First-principles data

PBE gives MgLiSn (space group F-43m) an atomic volume of 22.3 Å^3/atom.

PBEsol gives 27R-silicon carbide a harmonic mean of the directional hole effective masses of 0.622 mₑ. Measurements on SiC (alpha, wurtzite, P63mc) find a hole mass of 1 m_e (300 K).

HSE06@PBE gives trigonal LN a calculated band-gap energy of 5.45 eV. Experimentally, it has a band gap of 4.0 eV (trigonal).

PBEsol gives trigonal Ge2 Pb1 (space group P3̄m1) (in the SnGe₂ lattice) a density of states N(E) averaged over approximately EF ± 0.2 eV of 0.134 states/eV per atom.

EAM (force field) predicts that hexagonal Pb2 W1 (space group P6₂22) (under 0.5 GPa pressure) (remark: doubtful: it relaxed to a cell whose proportions differ from the given one's by over 8%) has an atomic volume of 25.8 Å^3/atom.

rVV10 gives a sheet of WMoO6 (+3% biaxial strain in its plane) (remark: doubtful) an electron affinity χ of 7.12 eV.

PET-OMat-S (machine-learned potential) predicts that monoclinic Co1 Fe4 Ni1 Pt2 (space group Cm) ((001) biaxial strain, ε = -2.25%) has an atomic volume of 12.4 Å^3/atom.

r2SCAN predicts that Mg2SnSiO6 (space group R3) (-1.5% biaxial strain in the (0001) plane) has an E(ε) − E(0) of 7.048 meV per atom and a mean in-plane normal stress in the tension-positive convention of -7.580 GPa.

rev-vdW-DF2 gives GeGa4Te7 (space group P-3m1) a density of states N(E) averaged over approximately EF ± 0.4 eV of 0.461 states/eV per atom.

MACE-MPA-0 (machine-learned potential) predicts that monoclinic Ge1 Nb1 O16 Zr6 (space group C2) (remark: without LO-TO splitting) has a maximum zone-center phonon frequency (no LO-TO splitting) of 746 cm-1.

PET-OMat-S (machine-learned potential) predicts that tetragonal Ir3 Ru2 Si10 (space group I4/mmm) has an atomic volume of 15.5 Å^3/atom.

PET-OMat-S (machine-learned potential) gives CuFCl (space group F-43m) an atomic volume of 14.6 Å^3/atom.